DFT results

Within HISS, an N dangling bond (backed by three Ga) with added F near the interface of Si3N4 on the polar faces of GaN (1.0 Å into the GaN from interface 2, the N face, (000-1), of GaN against Si3N4) (remark: one site in one model; a lower structure may be missing; the passivant doesn't stay bonded at the defect; the defect moves or rebonds away from this site; a nearby site is lower; a lower state of another sort isn't counted; its depth differs with its charge; the same calculation in HSE06 missed its lab check) is found to have a Fermi level position above the GaN VBM where the stable charge state changes between 0 and -1 of 1.31 eV.